(3-dimethylaminopropyl)dimethylindium adsorbed on hydroxylated β-Ga2O3(010), with 5.8 terminal OH and 5.8 bridging OH per nm², undissociated, 0.73 molecules/nm² by RPBE-D3//r2SCAN+rVV10 (remark: not checked against measurements; partly dissociated, with a bond stretched by over 18%; a bond of the surface opens) -> E_ads (negative for stable adsorption) -1.45 eV